Simulation summary

## As2Pd2Sr (I4/mmm)
DFT (r2SCAN) results
nearest neighbours (Pd–As): 2.54 Å
nearest neighbours (Sr–Pd): 3.28 Å

## Hf5N5O2 (Cm)
DFT (r2SCAN) results
nearest neighbours (Hf–N): 2.05 Å
nearest neighbours (Hf–O): 2.17 Å

## I2K (I4/mmm)
r²SCAN+rVV10 results
nearest neighbours (I–I): 2.88 Å
nearest neighbours (K–I): 3.49 Å

## Ba2Mg6Zn (C2/m)
DFT (r2SCAN) results
nearest neighbours (Mg–Zn): 2.76 Å
nearest neighbours (Mg–Mg): 3.00 Å
nearest neighbours (Ba–Zn): 3.56 Å

## Tl4Y3PuTe8 (R-3m)
r²SCAN+rVV10 results
nearest neighbours (Y–Te): 3.09 Å
nearest neighbours (Pu–Te): 3.13 Å
nearest neighbours (Tl–Te): 3.41 Å

## La2Rh4ZnGe3 (P-4m2)
DFT (r2SCAN) results
nearest neighbours (Rh–Ge): 2.47 Å
nearest neighbours (Rh–Zn): 2.52 Å
nearest neighbours (La–Rh): 3.23 Å

## FrRb2Au3 (P4/mmm)
DFT (r2SCAN) results
nearest neighbours (Rb–Au): 3.55 Å
nearest neighbours (Fr–Au): 3.74 Å

## NaO6Sc2U (R3)
r²SCAN+U results
nearest neighbours (Sc–O): 2.06 Å
nearest neighbours (U–O): 2.15 Å
nearest neighbours (Na–O): 2.36 Å